First-principles data

Task: estimate the DD-r²SCAN result for $\mathrm{B_{C}}$–$\mathrm{V_{C}}$ in diamond (C) (minimum-energy configuration at every charge state).
Answer: relaxation volume of the defect with charge -1, electron chemical potential at the VBM 1.2 Å³, Ω$_{rel}$ for q = -1 with E$_F$ at the conduction-band minimum 0.4 Å³, dE_f/dε_∥ ((001) biaxial strain, tension positive, charge state -1, E$_F$ = E$_{VBM}$) -65 meV/%, strain derivative of the defect formation energy for uniaxial stress along [110] (tensile strain positive), charge state -1, E$_F$ at the VBM, minimum over defect orientations -92 meV/% and max ∂E$_{form}$/∂ε for [110] uniaxial stress, tension positive, maximum taken over orientations, charge state q = -1, ε$_F$ = VBM 28 meV/%

Task: estimate the RPBE result for $\mathrm{Pd_{Ti}}$ in C54-TiSi$_2$ (remark: not checked against measurements).
Answer: relaxation volume -0.1 Å³, rate of change of formation energy with (001) in-plane biaxial tensile strain 6 meV/% and formation energy change per unit tensile strain under [100] uniaxial stress 25 meV/%

Q: What does DFT-PBEsol give for $\mathrm{Si_{i}}$ in PtSi in Pnma (remark: the crystal distorts easily, so it may depend on the cell; a host atom left its site as it relaxed)?
A: The Ω$_{rel}$ (supercell size: 192 sites) is 22.0 Å³ and the separation between the defect atom and its nearest Si neighbour is 2.20 Å.

Q: What does DFT-HSE06 give for $\mathrm{N_{O}}$–$\mathrm{N_{O}}$ in ZnGaInO$_4$ in P2/m (cations ordered, energetically most favourable configuration at each charge) (remark: the spin is unsure; not checked against measurements)?
A: The relaxation volume of the defect with charge +2, electron chemical potential at the VBM is 13.4 Å³ and the Ω$_{rel}$ for q = +2 with E$_F$ at the conduction-band minimum is 20.8 Å³.

Task: estimate the RPBE result for $\mathrm{N_{i}}$ in MnP-type NiSi in Pnma (lowest-energy state along the hop path) (remark: a rival form or path lies close; not checked against measurements).
Answer: relaxation volume 9.2 Å³

Task: estimate the DFT-r2SCAN result for $\mathrm{Rh_{Si}}$ in 3C-SiC in F$\bar{4}$3m (minimum-energy configuration at every charge state) (remark: the spin is unsure; not checked against measurements).
Answer: relaxation volume of the defect with charge -1, electron chemical potential at the VBM 6.0 Å³, Ω$_{rel}$ for q = -1 with E$_F$ at the conduction-band minimum 6.5 Å³, lower bound over defect orientations of the formation energy change per unit tensile biaxial strain in the (001) plane, charge -1, Fermi level at VBM -175 meV/%, maximum dE_f/dε over defect orientations for biaxial tensile strain in the (001) plane, q = -1, E$_F$ at the VBM -86 meV/%, strain derivative of the defect formation energy for uniaxial stress along [110] (tensile strain positive), charge state -1, E$_F$ at the VBM, minimum over defect orientations -93 meV/% and max ∂E$_{form}$/∂ε for [110] uniaxial stress, tension positive, maximum taken over orientations, charge state q = -1, ε$_F$ = VBM -46 meV/%

Task: estimate the DFT-r2SCAN result for $\mathrm{V_{B}}$–$\mathrm{H_{i}}$ in cubic BN (minimum-energy configuration at every charge state) (remark: not checked against measurements).
Answer: V$_{rel}$ (q = 0) 2.3 Å³, slope of the defect formation energy versus biaxial strain in the (001) plane (tensile positive) for charge state 0 -87 meV/%, rate of change of the formation energy with uniaxial-stress tensile strain along [110], q = 0, lowest value over orientations -57 meV/% and strain derivative of the defect formation energy for uniaxial stress along [110] (tensile strain positive), charge state 0, maximum over defect orientations -30 meV/%

Q: What does DFT-HSE06 give for $\mathrm{B_{Si}}$–$\mathrm{Sb_{Si}}$ in diamond cubic Si in Fd$\bar{3}$m (minimum-energy configuration at every charge state)?
A: The V$_{rel}$ (q = 0) is -6.0 Å³, the slope of the defect formation energy versus biaxial strain in the (001) plane (tensile positive) for charge state 0 is 46 meV/%, the rate of change of the formation energy with uniaxial-stress tensile strain along [110], q = 0, lowest value over orientations is 17 meV/% and the strain derivative of the defect formation energy for uniaxial stress along [110] (tensile strain positive), charge state 0, maximum over defect orientations is 27 meV/%.

Task: estimate the DFT-HSE06 result for $\mathrm{Cu_{Si}}$ in sinoite (Si$_2$N$_2$O) (minimum-energy configuration at every charge state) (remark: not checked against measurements).
Answer: relaxation volume of the defect with charge -3, electron chemical potential at the VBM 16.9 Å³, Ω$_{rel}$ for q = -3 with E$_F$ at the conduction-band minimum -10.9 Å³, dE_f/dε_∥ ((001) biaxial strain, tension positive, charge state -3, E$_F$ = E$_{VBM}$) -255 meV/% and strain derivative of the defect formation energy under uniaxial tension along [100], charge state -3, Fermi level at the VBM -138 meV/%

Task: estimate the DFT-HSE06 result for $\mathrm{Cu_{In}}$ in bixbyite In$_2$O$_3$ in Ia$\bar{3}$ (minimum-energy configuration at every charge state) (remark: the spin is unsure; not checked against measurements).
Answer: relaxation volume of the defect with charge +1, electron chemical potential at the VBM -6.4 Å³ and Ω$_{rel}$ for q = +1 with E$_F$ at the conduction-band minimum -0.5 Å³

Q: What does DFT-r2SCAN give for a substitutional Tc impurity at the Ga site in GaN (ground-state configuration in each charge state) (remark: not checked against measurements)?
A: The V$_{rel}$ (q = 0) is 3.9 Å³, the slope of the defect formation energy versus biaxial strain in the (001) plane (tensile positive) for charge state 0 is -101 meV/% and the strain derivative of the defect formation energy under uniaxial tension along [100], charge state 0 is -34 meV/%.

Q: What does DFT-r2SCAN give for $\mathrm{Cl_{Si}}$ in MoSi$_2$ in I4/mmm?
A: The Ω$_{rel}$ (supercell size: 225 sites) is 5.2 Å³, the separation between the defect atom and its nearest Mo neighbour is 2.46 Å, the off-centre displacement of the Cl defect atom from its site is 0.15 Å and the Bader charge of the Cl defect atom is -0.68 e.

Task: estimate the DFT-r2SCAN result for $\mathrm{V_{Si}}$ in ZrSi$_2$ in Cmcm (Si (4c), 1NN: Si, 2.60 Å).
Answer: Ω$_{rel}$ (supercell size: 216 sites) -1.8 Å³ and distance from the vacancy to the nearest Si atom 2.60 Å

Q: What does DD-r²SCAN give for $\mathrm{H_{i}}$–$\mathrm{H_{i}}$ in rock-salt MgO (minimum-energy configuration at every charge state) (remark: the pair may not be bound; not checked against measurements)?
A: The relaxation volume of the defect with charge -2, electron chemical potential at the VBM is 23.0 Å³, the Ω$_{rel}$ for q = -2 with E$_F$ at the conduction-band minimum is 2.3 Å³, the lower bound over defect orientations of the formation energy change per unit tensile biaxial strain in the (001) plane, charge -2, Fermi level at VBM is -433 meV/%, the maximum dE_f/dε over defect orientations for biaxial tensile strain in the (001) plane, q = -2, E$_F$ at the VBM is -330 meV/%, the strain derivative of the defect formation energy for uniaxial stress along [110] (tensile strain positive), charge state -2, E$_F$ at the VBM, minimum over defect orientations is -206 meV/% and the max ∂E$_{form}$/∂ε for [110] uniaxial stress, tension positive, maximum taken over orientations, charge state q = -2, ε$_F$ = VBM is -155 meV/%.

Q: What does DFT-r2SCAN give for $\mathrm{Li_{Zn}}$ in wurtzite ZnO (minimum-energy configuration at every charge state) (remark: not checked against measurements)?
A: The V$_{rel}$ (q = 0) is -4.4 Å³.

Q: What does DFT-r2SCAN give for $\mathrm{O_{i}}$ in Cu in Fm$\bar{3}$m (energetically preferred site, O with 6 neighboring Cu) (remark: rough, from a coarse k-mesh)?
A: The relaxation volume is 11.5 Å³.